Computed values

Cr3Si-type Ti<sub>3</sub>Pt / PBEsol / ΔH<sub>f</sub> -0.68 eV per atom
YSi<sub>3</sub> (Cmcm) / PET-OMAD-S (machine-learned potential) / ΔH<sub>f</sub> -0.44 eV per atom
Hg<sub>5</sub>ZnSe<sub>2</sub>Te<sub>4</sub> (P3m1) / PBEsol / ΔH<sub>f</sub> -0.20 eV per atom
PtCoO<sub>2</sub> delafossite / SCAN (remark: doubtful: it includes the strain energy of another functional's geometry) / ΔH<sub>f</sub> -1.23 eV per atom
Fe<sub>2</sub>Ni<sub>5</sub>Pd<sub>5</sub> (Pmma), SL with (m, n) = (2, 2) / r2SCAN / ΔH<sub>f</sub> -0.08 eV per atom
Sc3AsS2 (Immm) / r2SCAN / ΔH<sub>f</sub> -1.97 eV per atom
MgSnSbAs (Cc) / HSE06 / ΔH<sub>f</sub> -0.30 eV per atom
Co2AlSi2 (P-3m1) / SevenNet-l3i5 (machine-learned potential) / ΔH<sub>f</sub> -0.57 eV per atom
orthorhombic TiNiSi (Pnma) / HSE06 / ΔH<sub>f</sub> -0.89 eV per atom
YLuBi2O8 (P-1), 2 + 2 superlattice / r2SCAN / ΔH<sub>f</sub> -2.19 eV per atom
TaPt2Ni (I4/mmm) / r2SCAN+rVV10 / ΔH<sub>f</sub> -0.69 eV per atom
TaNbWAl (P4mm), SL with (m, n) = (3, 3) / MS-B86bl (remark: doubtful: it includes the strain energy of another functional's geometry) / ΔH<sub>f</sub> -0.11 eV per atom